Relaxed structures from a DFT study of Zn at the (21-31) twin boundary in hcp Ru

They can include metastable forms and reference structures, such as a clean host or a free molecule. Learned potentials proposed many of the starting structures, and made any amorphous part.

A periodic cell (Ru167Zn), relaxed in r2SCAN with the first 24 atoms held:
168
Lattice="8.6692 6.1701 0 -6.474 6.1701 0 0 0 24.8674" pbc="T T T"
Ru -2.416 6.273 0.571
Ru 2.632 6.273 0.571
Ru 7.68 6.273 0.571
Ru -1.919 2.56 0.914
Ru 3.129 2.56 0.914
Ru 1.702 8.73 0.914
Ru -0.534 4.715 1.592
Ru 4.514 4.715 1.592
Ru 3.087 10.885 1.592
Ru 0.551 2.303 1.689
Ru -0.875 8.473 1.689
Ru 4.173 8.473 1.689
Ru -2.361 2.955 23.524
Ru 2.687 2.955 23.524
Ru -3.431 5.287 23.465
Ru 1.617 5.287 23.465
Ru 6.665 5.287 23.465
Ru 1.261 9.125 23.524
Ru 0.234 3.251 24.295
Ru -1.192 9.421 24.295
Ru 3.856 9.421 24.295
Ru -5.105 6.892 24.648
Ru -0.057 6.892 24.648
Ru 4.99 6.892 24.648
Ru -3.015 4.411 2.403
Ru 2.033 4.411 2.405
Ru 0.606 10.58 2.404
Ru -4.114 6.792 2.514
Ru 0.934 6.792 2.514
Ru 5.982 6.791 2.514
Ru -0.157 0.36 3.264
Ru -1.584 6.53 3.264
Ru 3.464 6.53 3.264
Ru -1.243 2.755 3.478
Ru 3.806 2.755 3.48
Ru 2.38 8.926 3.48
Ru 1.279 2.461 4.16
Ru -0.148 8.632 4.163
Ru 4.9 8.629 4.163
Ru -4.859 4.865 4.258
Ru 0.19 4.866 4.261
Ru 5.237 4.866 4.262
Ru -2.335 4.576 4.994
Ru 2.712 4.576 4.996
Ru 1.287 10.747 4.996
Ru -3.401 6.975 5.142
Ru 1.646 6.973 5.141
Ru 6.693 6.972 5.14
Ru 0.547 0.511 5.859
Ru -0.879 6.681 5.861
Ru 4.17 6.683 5.862
Ru -0.526 2.932 6.028
Ru -1.953 9.101 6.027
Ru 3.092 9.101 6.024
Ru 0.574 8.792 6.739
Ru 5.622 8.789 6.735
Ru 2.007 2.621 6.752
Ru -4.129 5.038 6.881
Ru 0.921 5.04 6.883
Ru 5.968 5.037 6.886
Ru -1.602 4.756 7.632
Ru 3.444 4.75 7.636
Ru 2.017 10.923 7.633
Ru -2.653 7.149 7.766
Ru 7.436 7.144 7.758
Ru 2.381 7.154 7.766
Ru -0.136 6.85 8.48
Ru 4.904 6.841 8.496
Ru -5.188 6.854 8.479
Ru 0.194 3.105 8.6
Ru -1.232 9.266 8.607
Ru 3.82 9.269 8.601
Ru -2.298 2.804 9.28
Ru 2.74 2.807 9.28
Ru 1.324 8.974 9.289
Ru -3.432 5.179 9.523
Ru 1.615 5.185 9.542
Ru 6.67 5.185 9.543
Ru 4.131 4.926 10.232
Ru -0.923 4.899 10.262
Ru 2.712 11.09 10.26
Ru -0.536 1.121 10.355
Ru -1.936 7.275 10.353
Ru 3.084 7.293 10.366
Ru -4.482 7.029 11.023
Ru 0.578 7.072 11.047
Ru 5.631 7.058 11.04
Ru 0.925 3.239 11.094
Ru -0.481 9.396 11.11
Ru 4.571 9.395 11.087
Zn 3.435 2.926 11.832
Ru -1.653 2.92 11.864
Ru 1.999 9.111 11.854
Ru -2.807 5.431 12.207
Ru 2.241 5.478 12.229
Ru 7.324 5.479 12.219
Ru -5.47 6.073 13.016
Ru -0.452 6.066 13.002
Ru 4.605 6.063 13.003
Ru 0.495 3.617 13.34
Ru -0.904 9.782 13.332
Ru 4.105 9.781 13.359
Ru -0.889 1.458 14.029
Ru -2.328 7.602 14.048
Ru 2.727 7.626 14.027
Ru -1.987 3.867 14.12
Ru 3.081 3.864 14.108
Ru 1.636 10.043 14.12
Ru 1.592 1.768 14.836
Ru 0.16 7.929 14.837
Ru 5.208 7.929 14.836
Ru 1.256 5.548 14.938
Ru 6.311 5.558 14.947
Ru -3.79 5.55 14.959
Ru -1.274 5.812 15.694
Ru 3.78 5.802 15.694
Ru 2.354 11.98 15.702
Ru -0.185 3.422 15.913
Ru -1.607 9.584 15.909
Ru 3.435 9.584 15.915
Ru -2.704 3.71 16.598
Ru 2.349 3.721 16.584
Ru 0.915 9.882 16.596
Ru -3.038 7.477 16.69
Ru 2.007 7.476 16.689
Ru 7.056 7.478 16.691
Ru 0.913 1.6 17.427
Ru -0.515 7.769 17.427
Ru 4.531 7.763 17.427
Ru -4.497 5.37 17.576
Ru 0.551 5.37 17.573
Ru 5.596 5.372 17.573
Ru -1.972 5.662 18.295
Ru 3.074 5.662 18.292
Ru 1.649 11.833 18.293
Ru -0.894 3.241 18.458
Ru 4.152 3.241 18.455
Ru 2.727 9.41 18.458
Ru -3.426 3.553 19.171
Ru 1.624 3.553 19.166
Ru 0.196 9.723 19.168
Ru -3.769 7.306 19.318
Ru 1.279 7.305 19.317
Ru 6.327 7.306 19.317
Ru 0.18 1.42 20.068
Ru -1.247 7.589 20.067
Ru 3.801 7.589 20.068
Ru -5.24 5.197 20.196
Ru -0.191 5.196 20.194
Ru 4.856 5.197 20.195
Ru -2.707 5.491 20.913
Ru 2.341 5.491 20.912
Ru 7.388 5.492 20.913
Ru -1.619 3.074 21.033
Ru 3.429 3.075 21.032
Ru 2.001 9.245 21.033
Ru 0.88 3.371 21.718
Ru -0.547 9.541 21.718
Ru 4.5 9.541 21.718
Ru -4.459 7.162 21.969
Ru 0.588 7.161 21.968
Ru 5.637 7.161 21.968
Ru -0.501 1.277 22.697
Ru -1.926 7.447 22.698
Ru 3.121 7.446 22.697
Ru -0.889 5.061 22.797
Ru 4.159 5.06 22.796
Ru 2.732 11.23 22.797

A periodic cell (Ru167Zn), relaxed in r2SCAN with the first 24 atoms held:
168
Lattice="8.6692 6.1701 0 -6.474 6.1701 0 0 0 24.8674" pbc="T T T"
Ru -2.416 6.273 0.571
Ru 2.632 6.273 0.571
Ru 7.68 6.273 0.571
Ru -1.919 2.56 0.914
Ru 3.129 2.56 0.914
Ru 1.702 8.73 0.914
Ru -0.534 4.715 1.592
Ru 4.514 4.715 1.592
Ru 3.087 10.885 1.592
Ru 0.551 2.303 1.689
Ru -0.875 8.473 1.689
Ru 4.173 8.473 1.689
Ru -2.361 2.955 23.524
Ru 2.687 2.955 23.524
Ru -3.431 5.287 23.465
Ru 1.617 5.287 23.465
Ru 6.665 5.287 23.465
Ru 1.261 9.125 23.524
Ru 0.234 3.251 24.295
Ru -1.192 9.421 24.295
Ru 3.856 9.421 24.295
Ru -5.105 6.892 24.648
Ru -0.057 6.892 24.648
Ru 4.99 6.892 24.648
Ru -3.017 4.413 2.402
Ru 2.03 4.413 2.401
Ru 0.604 10.583 2.403
Ru -4.117 6.794 2.513
Ru 0.932 6.794 2.512
Ru 5.979 6.794 2.513
Ru -0.161 0.363 3.262
Ru -1.588 6.534 3.261
Ru 3.46 6.533 3.262
Ru -1.246 2.759 3.477
Ru 3.803 2.76 3.478
Ru 2.376 8.929 3.478
Ru 1.274 2.465 4.161
Ru -0.152 8.636 4.161
Ru 4.896 8.636 4.161
Ru -4.864 4.87 4.258
Ru 0.183 4.87 4.257
Ru 5.231 4.871 4.26
Ru -2.342 4.581 4.992
Ru 2.706 4.582 4.994
Ru 1.28 10.752 4.995
Ru -3.406 6.978 5.138
Ru 1.641 6.979 5.139
Ru 6.688 6.978 5.138
Ru 0.541 0.518 5.856
Ru -0.886 6.688 5.856
Ru 4.162 6.689 5.859
Ru -0.535 2.94 6.021
Ru -1.961 9.108 6.022
Ru 3.086 9.11 6.022
Ru 1.995 2.627 6.734
Ru 0.568 8.8 6.734
Ru 5.616 8.799 6.734
Ru -4.137 5.048 6.883
Ru 0.91 5.047 6.881
Ru 5.96 5.046 6.882
Ru -1.611 4.764 7.634
Ru 3.436 4.764 7.629
Ru 2.009 10.933 7.631
Ru -2.668 7.158 7.762
Ru 2.379 7.158 7.759
Ru 7.428 7.155 7.758
Ru -5.199 6.863 8.477
Ru -0.154 6.859 8.48
Ru 4.898 6.863 8.478
Ru 0.183 3.106 8.592
Ru -1.244 9.281 8.6
Ru 3.807 9.282 8.595
Ru -2.315 2.811 9.278
Ru 2.727 2.82 9.284
Ru 1.312 8.981 9.295
Ru -3.445 5.198 9.533
Ru 1.604 5.195 9.519
Ru 6.649 5.196 9.535
Ru -0.926 4.927 10.247
Ru 4.111 4.916 10.265
Ru 2.689 11.081 10.264
Ru -0.545 1.128 10.356
Ru -1.972 7.301 10.355
Ru 3.088 7.3 10.358
Ru -4.488 7.08 11.028
Ru 0.58 7.078 11
Ru 5.621 7.075 11.034
Ru 0.921 3.254 11.081
Ru -0.507 9.406 11.085
Ru 4.553 9.408 11.082
Ru -1.657 2.947 11.863
Ru 3.371 2.931 11.864
Ru 1.954 9.097 11.867
Ru -2.84 5.454 12.224
Ru 2.253 5.476 12.183
Ru 7.293 5.459 12.215
Zn -0.458 5.93 13.04
Ru -5.484 6.05 13
Ru 4.62 6.059 13.01
Ru 0.592 3.49 13.385
Ru -0.911 9.764 13.355
Ru 4.132 9.755 13.352
Ru -0.891 1.436 14.034
Ru -2.335 7.626 14.008
Ru 2.721 7.614 14.029
Ru -1.947 3.852 14.119
Ru 3.1 3.877 14.117
Ru 1.662 10.033 14.122
Ru 5.219 7.921 14.843
Ru 1.603 1.724 14.851
Ru -3.768 5.529 14.937
Ru 0.163 7.927 14.856
Ru 1.296 5.5 14.956
Ru 6.314 5.537 14.954
Ru -1.261 5.798 15.717
Ru 3.791 5.813 15.701
Ru 2.368 11.97 15.699
Ru -0.175 3.409 15.928
Ru -1.609 9.59 15.923
Ru 3.448 9.579 15.918
Ru -2.696 3.7 16.598
Ru 2.352 3.707 16.598
Ru 0.92 9.853 16.588
Ru -3.037 7.475 16.697
Ru 2.024 7.467 16.704
Ru 7.065 7.466 16.698
Ru 0.918 1.589 17.44
Ru -0.499 7.756 17.428
Ru 4.541 7.76 17.436
Ru -4.49 5.362 17.576
Ru 0.561 5.361 17.581
Ru 5.608 5.362 17.575
Ru -1.964 5.657 18.282
Ru 3.081 5.656 18.297
Ru 1.655 11.822 18.294
Ru -0.887 3.233 18.462
Ru 4.16 3.234 18.462
Ru 2.732 9.404 18.458
Ru -3.42 3.547 19.173
Ru 1.629 3.546 19.172
Ru 0.203 9.716 19.174
Ru -3.76 7.298 19.318
Ru 1.285 7.299 19.323
Ru 6.334 7.298 19.322
Ru 0.185 1.413 20.072
Ru -1.242 7.584 20.071
Ru 3.808 7.585 20.07
Ru -5.235 5.193 20.195
Ru -0.189 5.191 20.196
Ru 4.862 5.192 20.199
Ru -2.704 5.487 20.917
Ru 2.345 5.487 20.916
Ru 7.393 5.487 20.914
Ru -1.616 3.072 21.036
Ru 3.433 3.071 21.036
Ru 2.006 9.241 21.035
Ru 0.882 3.367 21.721
Ru -0.544 9.537 21.719
Ru 4.504 9.539 21.718
Ru -4.456 7.159 21.972
Ru 0.592 7.159 21.971
Ru 5.639 7.159 21.97
Ru -0.499 1.275 22.699
Ru -1.925 7.445 22.699
Ru 3.122 7.445 22.701
Ru -0.887 5.058 22.797
Ru 4.16 5.058 22.797
Ru 2.734 11.229 22.797

A periodic cell (Ru167Zn), relaxed in r2SCAN with the first 24 atoms held:
168
Lattice="8.6692 6.1701 0 -6.474 6.1701 0 0 0 24.8674" pbc="T T T"
Ru -2.416 6.273 0.571
Ru 2.632 6.273 0.571
Ru 7.68 6.273 0.571
Ru -1.919 2.56 0.914
Ru 3.129 2.56 0.914
Ru 1.702 8.73 0.914
Ru -0.534 4.715 1.592
Ru 4.514 4.715 1.592
Ru 3.087 10.885 1.592
Ru 0.551 2.303 1.689
Ru -0.875 8.473 1.689
Ru 4.173 8.473 1.689
Ru -2.361 2.955 23.524
Ru 2.687 2.955 23.524
Ru -3.431 5.287 23.465
Ru 1.617 5.287 23.465
Ru 6.665 5.287 23.465
Ru 1.261 9.125 23.524
Ru 0.234 3.251 24.295
Ru -1.192 9.421 24.295
Ru 3.856 9.421 24.295
Ru -5.105 6.892 24.648
Ru -0.057 6.892 24.648
Ru 4.99 6.892 24.648
Ru -3.016 4.41 2.403
Ru 2.032 4.41 2.403
Ru 0.605 10.58 2.403
Ru -4.116 6.792 2.512
Ru 0.932 6.791 2.515
Ru 5.98 6.792 2.512
Ru -0.16 0.359 3.261
Ru -1.587 6.53 3.26
Ru 3.461 6.529 3.26
Ru -1.244 2.755 3.48
Ru 3.803 2.754 3.476
Ru 2.377 8.924 3.479
Ru 1.274 2.462 4.16
Ru -0.15 8.631 4.16
Ru 4.898 8.631 4.16
Ru -4.864 4.864 4.259
Ru 0.182 4.864 4.254
Ru 5.232 4.864 4.258
Ru -2.341 4.574 4.995
Ru 2.706 4.574 4.994
Ru 1.282 10.746 4.993
Ru -3.406 6.97 5.136
Ru 1.641 6.971 5.136
Ru 6.69 6.973 5.139
Ru 0.542 0.51 5.858
Ru -0.883 6.677 5.861
Ru 4.163 6.681 5.856
Ru -0.534 2.933 6.022
Ru -1.96 9.1 6.019
Ru 3.091 9.102 6.019
Ru 1.997 2.619 6.733
Ru 0.573 8.789 6.732
Ru 5.617 8.79 6.738
Ru -4.136 5.037 6.883
Ru 0.918 5.041 6.9
Ru 5.962 5.04 6.88
Ru -1.612 4.752 7.634
Ru 3.444 4.751 7.622
Ru 2.015 10.918 7.634
Ru -2.67 7.145 7.756
Ru 2.385 7.142 7.768
Ru 7.432 7.144 7.762
Ru -5.198 6.849 8.48
Ru 4.904 6.85 8.471
Ru -0.161 6.864 8.47
Ru 0.187 3.091 8.599
Ru -1.235 9.266 8.59
Ru 3.804 9.253 8.61
Ru -2.312 2.802 9.287
Ru 2.735 2.807 9.28
Ru 1.309 8.975 9.281
Ru -3.445 5.181 9.531
Ru 1.589 5.188 9.479
Ru 6.655 5.191 9.524
Ru -0.923 4.889 10.247
Ru 4.132 4.889 10.238
Ru -1.979 7.277 10.337
Ru 2.687 11.073 10.26
Ru -0.537 1.127 10.369
Ru 3.089 7.289 10.368
Ru -4.471 7.065 11.029
Ru 5.613 7.052 11.022
Ru 0.939 3.239 11.109
Ru 0.534 7.056 11.069
Ru -0.49 9.409 11.078
Ru 4.549 9.4 11.094
Ru 3.431 2.913 11.835
Ru -1.679 2.923 11.866
Ru 1.951 9.099 11.866
Ru -2.781 5.464 12.213
Zn 2.221 5.46 12.226
Ru 7.287 5.464 12.217
Ru 4.644 6.027 13.037
Ru -5.485 6.078 13.004
Ru -0.407 6.113 13
Ru 4.127 9.794 13.347
Ru 0.501 3.574 13.353
Ru -0.906 9.755 13.354
Ru -0.886 1.473 14.036
Ru -2.3 7.619 14.038
Ru -1.967 3.881 14.122
Ru 3.111 3.879 14.105
Ru 2.734 7.664 14.069
Ru 1.657 10.054 14.125
Ru 1.6 1.764 14.837
Ru 5.224 7.929 14.836
Ru -3.779 5.555 14.95
Ru 0.176 7.93 14.864
Ru 1.258 5.538 14.97
Ru 6.319 5.552 14.955
Ru -1.271 5.814 15.714
Ru 3.781 5.818 15.693
Ru 2.364 11.985 15.701
Ru -0.177 3.425 15.923
Ru -1.601 9.587 15.919
Ru 3.444 9.577 15.909
Ru -2.701 3.71 16.597
Ru 2.355 3.713 16.59
Ru 0.917 9.89 16.593
Ru -3.034 7.481 16.697
Ru 2.018 7.478 16.712
Ru 7.063 7.478 16.698
Ru 0.918 1.6 17.432
Ru -0.508 7.769 17.441
Ru 4.541 7.768 17.432
Ru -4.491 5.373 17.577
Ru 0.563 5.372 17.57
Ru 5.602 5.374 17.575
Ru -1.965 5.663 18.293
Ru 3.083 5.663 18.3
Ru 1.655 11.835 18.295
Ru -0.89 3.242 18.46
Ru 4.158 3.244 18.461
Ru 2.734 9.417 18.459
Ru -3.42 3.555 19.172
Ru 1.628 3.555 19.169
Ru 0.201 9.724 19.172
Ru -3.763 7.307 19.32
Ru 1.284 7.307 19.324
Ru 6.332 7.307 19.321
Ru 0.185 1.42 20.071
Ru -1.242 7.59 20.072
Ru 3.806 7.591 20.07
Ru -5.236 5.198 20.198
Ru -0.189 5.198 20.2
Ru 4.86 5.198 20.199
Ru -2.705 5.492 20.917
Ru 2.344 5.492 20.914
Ru 7.393 5.493 20.915
Ru -1.616 3.076 21.034
Ru 3.431 3.075 21.035
Ru 2.005 9.246 21.035
Ru 0.882 3.371 21.719
Ru -0.545 9.542 21.72
Ru 4.503 9.543 21.718
Ru -4.457 7.162 21.97
Ru 0.591 7.161 21.97
Ru 5.638 7.162 21.969
Ru -0.499 1.277 22.697
Ru -1.925 7.446 22.701
Ru 3.123 7.447 22.7
Ru -0.888 5.06 22.799
Ru 4.16 5.061 22.798
Ru 2.734 11.231 22.798

A periodic cell (Ru167Zn), relaxed in r2SCAN with the first 24 atoms held:
168
Lattice="8.6692 6.1701 0 -6.474 6.1701 0 0 0 24.8674" pbc="T T T"
Ru -2.416 6.273 0.571
Ru 2.632 6.273 0.571
Ru 7.68 6.273 0.571
Ru -1.919 2.56 0.914
Ru 3.129 2.56 0.914
Ru 1.702 8.73 0.914
Ru -0.534 4.715 1.592
Ru 4.514 4.715 1.592
Ru 3.087 10.885 1.592
Ru 0.551 2.303 1.689
Ru -0.875 8.473 1.689
Ru 4.173 8.473 1.689
Ru -2.361 2.955 23.524
Ru 2.687 2.955 23.524
Ru -3.431 5.287 23.465
Ru 1.617 5.287 23.465
Ru 6.665 5.287 23.465
Ru 1.261 9.125 23.524
Ru 0.234 3.251 24.295
Ru -1.192 9.421 24.295
Ru 3.856 9.421 24.295
Ru -5.105 6.892 24.648
Ru -0.057 6.892 24.648
Ru 4.99 6.892 24.648
Ru -3.014 4.41 2.405
Ru 2.034 4.41 2.404
Ru 0.607 10.579 2.406
Ru -4.113 6.79 2.513
Ru 0.935 6.793 2.514
Ru 5.981 6.791 2.511
Ru -0.159 0.358 3.26
Ru -1.584 6.528 3.258
Ru 3.466 6.53 3.263
Ru -1.241 2.756 3.477
Ru 3.809 2.754 3.48
Ru 2.38 8.925 3.479
Ru 1.282 2.461 4.157
Ru -0.144 8.634 4.162
Ru 4.9 8.629 4.158
Ru -4.857 4.864 4.26
Ru 0.192 4.866 4.259
Ru 5.237 4.864 4.261
Ru -2.328 4.573 5.011
Ru 2.714 4.577 4.997
Ru 1.287 10.744 4.996
Ru -3.398 6.969 5.134
Ru 1.648 6.971 5.14
Ru 6.694 6.968 5.136
Ru 0.547 0.507 5.859
Ru -0.872 6.681 5.86
Ru 4.17 6.678 5.86
Ru -0.523 2.921 6.015
Ru -1.957 9.105 6.026
Ru 3.092 9.099 6.021
Ru 2.013 2.611 6.731
Ru 0.576 8.772 6.75
Ru 5.626 8.789 6.733
Ru -4.128 5.035 6.885
Ru 0.92 5.033 6.881
Ru 5.97 5.036 6.886
Ru -1.596 4.744 7.593
Ru 3.447 4.755 7.633
Ru 2.021 10.918 7.636
Ru -2.651 7.141 7.765
Ru 2.398 7.147 7.767
Ru 7.44 7.141 7.755
Ru -5.189 6.847 8.466
Ru -0.135 6.847 8.472
Ru 4.914 6.87 8.486
Ru 0.231 3.074 8.583
Ru -1.229 9.265 8.603
Ru 3.819 9.272 8.605
Ru -2.313 2.795 9.272
Ru 2.746 2.807 9.283
Ru 1.318 8.971 9.29
Ru -3.46 5.212 9.536
Ru 1.645 5.166 9.539
Ru 6.656 5.189 9.535
Ru -0.535 1.12 10.348
Zn -0.933 4.934 10.294
Ru 4.127 4.902 10.268
Ru 2.696 11.074 10.268
Ru -2 7.304 10.357
Ru 3.095 7.292 10.376
Ru -4.476 7.062 11.035
Ru 5.637 7.076 11.04
Ru 0.931 3.209 11.079
Ru 0.584 7.069 11.056
Ru -0.497 9.406 11.097
Ru 4.575 9.412 11.085
Ru 3.382 2.918 11.87
Ru -1.622 2.952 11.852
Ru 1.964 9.102 11.858
Ru 2.258 5.449 12.205
Ru 7.301 5.461 12.21
Ru -2.848 5.491 12.286
Ru -5.487 6.061 13.018
Ru -0.453 6.114 12.995
Ru 4.609 6.072 13.004
Ru 0.478 3.63 13.356
Ru -0.931 9.786 13.353
Ru 4.114 9.779 13.353
Ru -0.907 1.468 14.014
Ru -2.322 7.649 14.049
Ru 2.725 7.63 14.024
Ru -1.986 3.871 14.123
Ru 3.064 3.878 14.123
Ru 1.645 10.046 14.123
Ru 1.58 1.766 14.831
Ru 0.161 7.937 14.844
Ru 5.208 7.935 14.845
Ru -3.786 5.555 14.947
Ru 1.252 5.559 14.941
Ru 6.307 5.555 14.948
Ru -1.271 5.816 15.707
Ru 3.776 5.818 15.697
Ru 2.35 11.99 15.695
Ru -0.187 3.423 15.912
Ru -1.614 9.594 15.915
Ru 3.436 9.592 15.916
Ru -2.707 3.716 16.599
Ru 2.339 3.719 16.595
Ru 0.915 9.887 16.595
Ru -3.045 7.484 16.696
Ru 2.006 7.483 16.694
Ru 7.054 7.483 16.696
Ru 0.909 1.602 17.429
Ru -0.518 7.772 17.433
Ru 4.53 7.771 17.432
Ru -4.502 5.376 17.579
Ru 0.549 5.375 17.576
Ru 5.597 5.377 17.575
Ru -1.975 5.666 18.292
Ru 3.074 5.665 18.294
Ru 1.647 11.836 18.295
Ru -0.896 3.245 18.46
Ru 4.15 3.246 18.459
Ru 2.724 9.416 18.459
Ru -3.428 3.556 19.172
Ru 1.621 3.556 19.17
Ru 0.193 9.727 19.171
Ru -3.77 7.309 19.32
Ru 1.278 7.309 19.319
Ru 6.326 7.309 19.318
Ru 0.178 1.422 20.07
Ru -1.248 7.593 20.07
Ru 3.8 7.592 20.069
Ru -5.241 5.2 20.197
Ru -0.194 5.2 20.196
Ru 4.854 5.2 20.197
Ru -2.708 5.494 20.915
Ru 2.34 5.494 20.914
Ru 7.388 5.495 20.914
Ru -1.62 3.078 21.034
Ru 3.428 3.078 21.034
Ru 2.001 9.247 21.034
Ru 0.879 3.373 21.719
Ru -0.547 9.543 21.719
Ru 4.5 9.543 21.719
Ru -4.46 7.163 21.97
Ru 0.588 7.163 21.97
Ru 5.636 7.162 21.97
Ru -0.501 1.278 22.698
Ru -1.927 7.447 22.698
Ru 3.12 7.447 22.698
Ru -0.889 5.061 22.797
Ru 4.158 5.062 22.797
Ru 2.732 11.231 22.798

A periodic cell (Ru167Zn), relaxed in r2SCAN with the first 24 atoms held:
168
Lattice="8.6692 6.1701 0 -6.474 6.1701 0 0 0 24.8674" pbc="T T T"
Ru -2.416 6.273 0.571
Ru 2.632 6.273 0.571
Ru 7.68 6.273 0.571
Ru -1.919 2.56 0.914
Ru 3.129 2.56 0.914
Ru 1.702 8.73 0.914
Ru -0.534 4.715 1.592
Ru 4.514 4.715 1.592
Ru 3.087 10.885 1.592
Ru 0.551 2.303 1.689
Ru -0.875 8.473 1.689
Ru 4.173 8.473 1.689
Ru -2.361 2.955 23.524
Ru 2.687 2.955 23.524
Ru -3.431 5.287 23.465
Ru 1.617 5.287 23.465
Ru 6.665 5.287 23.465
Ru 1.261 9.125 23.524
Ru 0.234 3.251 24.295
Ru -1.192 9.421 24.295
Ru 3.856 9.421 24.295
Ru -5.105 6.892 24.648
Ru -0.057 6.892 24.648
Ru 4.99 6.892 24.648
Ru -3.018 4.414 2.404
Ru 2.031 4.412 2.402
Ru 0.604 10.582 2.404
Ru -4.118 6.792 2.514
Ru 0.932 6.794 2.516
Ru 5.979 6.794 2.514
Ru -0.163 0.364 3.263
Ru -1.589 6.533 3.263
Ru 3.46 6.533 3.263
Ru -1.248 2.757 3.477
Ru 3.801 2.759 3.479
Ru 2.376 8.926 3.481
Ru 1.271 2.465 4.164
Ru -0.154 8.636 4.162
Ru 4.894 8.635 4.163
Ru -4.867 4.869 4.258
Ru 0.18 4.869 4.256
Ru 5.231 4.871 4.262
Ru -2.343 4.579 4.998
Ru 2.702 4.582 4.995
Ru 1.278 10.75 4.997
Ru -3.409 6.977 5.142
Ru 1.64 6.979 5.137
Ru 6.685 6.978 5.138
Ru 0.54 0.517 5.858
Ru -0.888 6.686 5.857
Ru 4.159 6.689 5.866
Ru -0.535 2.943 6.037
Ru -1.966 9.11 6.023
Ru 3.084 9.109 6.024
Ru 1.992 2.625 6.74
Ru 0.569 8.797 6.738
Ru 5.612 8.798 6.74
Ru 0.912 5.046 6.89
Ru 5.956 5.043 6.884
Ru -4.143 5.051 6.891
Ru -1.625 4.768 7.641
Ru 3.441 4.757 7.63
Ru 2.008 10.931 7.635
Ru 2.372 7.141 7.778
Ru -2.666 7.151 7.76
Ru 7.427 7.153 7.762
Ru -5.206 6.865 8.49
Ru -0.165 6.871 8.477
Ru 4.894 6.862 8.486
Ru 0.172 3.095 8.57
Ru -1.24 9.282 8.594
Ru 3.805 9.278 8.604
Ru -2.317 2.81 9.277
Ru 2.753 2.808 9.288
Ru 1.298 8.987 9.289
Ru -3.459 5.202 9.538
Ru 1.602 5.239 9.486
Ru 6.648 5.204 9.553
Ru -0.568 1.103 10.348
Ru -0.959 4.928 10.28
Ru 4.092 4.905 10.274
Ru 2.695 11.065 10.271
Ru -1.984 7.313 10.378
Ru 3.079 7.296 10.369
Zn 0.867 3.239 10.997
Ru -4.469 7.059 11.029
Ru 0.57 7.063 11.023
Ru 5.612 7.068 11.047
Ru -0.513 9.4 11.083
Ru 4.553 9.397 11.101
Ru -1.658 2.953 11.848
Ru 3.322 2.95 11.886
Ru 1.942 9.094 11.864
Ru 2.224 5.444 12.223
Ru -2.798 5.468 12.222
Ru 7.288 5.451 12.226
Ru -5.484 6.041 13.007
Ru -0.422 6.039 13.004
Ru 4.61 6.045 13.011
Ru -0.926 9.749 13.347
Ru 0.578 3.57 13.365
Ru 4.131 9.763 13.351
Ru -0.885 1.448 14.012
Ru -2.304 7.607 14.033
Ru 2.74 7.62 14.025
Ru -1.944 3.858 14.103
Ru 3.099 3.875 14.136
Ru 1.657 10.031 14.125
Ru 1.607 1.727 14.844
Ru 0.175 7.916 14.836
Ru 5.226 7.919 14.837
Ru -3.772 5.532 14.947
Ru 1.277 5.531 14.93
Ru 6.32 5.535 14.939
Ru -1.254 5.8 15.692
Ru 3.796 5.81 15.699
Ru 2.366 11.974 15.691
Ru -0.16 3.401 15.886
Ru -1.591 9.579 15.922
Ru 3.451 9.578 15.915
Ru -2.687 3.7 16.589
Ru 2.361 3.7 16.598
Ru 0.929 9.873 16.596
Ru -3.026 7.467 16.69
Ru 2.02 7.467 16.692
Ru 7.067 7.468 16.692
Ru 0.923 1.592 17.43
Ru -0.501 7.755 17.43
Ru 4.545 7.761 17.431
Ru -4.485 5.362 17.571
Ru 0.561 5.359 17.573
Ru 5.611 5.365 17.575
Ru -1.962 5.653 18.29
Ru 3.084 5.654 18.293
Ru 1.659 11.825 18.292
Ru -0.884 3.236 18.457
Ru 4.163 3.232 18.46
Ru 2.737 9.404 18.458
Ru -3.416 3.548 19.167
Ru 1.63 3.545 19.17
Ru 0.206 9.717 19.17
Ru -3.76 7.298 19.317
Ru 1.288 7.299 19.316
Ru 6.337 7.301 19.315
Ru 0.187 1.414 20.068
Ru -1.239 7.584 20.069
Ru 3.809 7.585 20.068
Ru -5.233 5.193 20.195
Ru -0.184 5.192 20.192
Ru 4.863 5.193 20.195
Ru -2.7 5.487 20.913
Ru 2.347 5.488 20.913
Ru 7.394 5.489 20.912
Ru -1.614 3.07 21.032
Ru 3.434 3.071 21.033
Ru 2.008 9.241 21.033
Ru 0.884 3.369 21.718
Ru -0.543 9.538 21.718
Ru 4.505 9.538 21.717
Ru -4.455 7.159 21.968
Ru 0.593 7.158 21.969
Ru 5.64 7.159 21.97
Ru -0.498 1.275 22.698
Ru -1.924 7.445 22.698
Ru 3.123 7.445 22.699
Ru -0.887 5.058 22.797
Ru 4.161 5.059 22.797
Ru 2.734 11.228 22.796
